α-PbO [P4/nmm, No. 129], substitutional Cr impurity at the Pb site, sublattice concentration 1/16 by r2SCAN+rVV10 -> total spin moment ms of the cell 4 μ_B
Ge4Si9C [Cm] by LDA (remark: doubtful: it includes the strain energy of another functional's geometry) -> enthalpy of formation 0.11 eV per atom
BaMn₂Al₉ [P6/mmm, No. 191] by r2SCAN (remark: doubtful) -> elastic stiffness constant C44 64.23 GPa, Hill-averaged Poisson ratio 0.198
Sr₅Pd₂Sn [Fmmm, No. 69], neutral antisite Sn on the Pd sublattice, 32-site supercell by rev-vdW-DF2 -> mean density of states in a window of roughly ±0.4 eV centred on EF 0.553 states/eV per atom